First-principles data

r2SCAN+rVV10 predicts that ordered AgAlTe$_{1.5}$Se$_{0.5}$ (space group C2, No. 5) has a modulus of rigidity of 17 GPa and a Young's modulus (Y) of 46 GPa. r2SCAN meta-GGA predicts that La$_{2}$O$_{12}$Te$_{3}$ (space group P$\bar{3}$m1, No. 164) has a modulus of rigidity of 59 GPa and a Young's modulus (Y) of 149 GPa. r2SCAN+rVV10 gives KNaLi2Ge12P12 (space group Pm) a modulus of rigidity of 22 GPa and a Young's modulus (Y) of 53 GPa. r2SCAN meta-GGA predicts that Mn$_{7}$Pt$_{24}$Th (space group Amm2, No. 38) has a modulus of rigidity of 70 GPa and a Young's modulus (Y) of 188 GPa. r2SCAN meta-GGA gives C$_{3}$HfTa$_{2}$ (space group Cmcm, No. 63) a modulus of rigidity of 209 GPa and a Young's modulus (Y) of 510 GPa. r2SCAN meta-GGA gives Al$_{4}$MoRe$_{7}$ (space group P2/m, No. 10) a modulus of rigidity of 146 GPa and a Young's modulus (Y) of 370 GPa. r2SCAN+D4 predicts that Bi$_{2}$Pt$_{5}$Sb$_{4}$ (space group P$\bar{3}$m1, No. 164) has a modulus of rigidity of 27 GPa and a Young's modulus (Y) of 75 GPa. r2SCAN meta-GGA predicts that In3TaO7 (space group P-1) has a modulus of rigidity of 62 GPa and a Young's modulus (Y) of 165 GPa.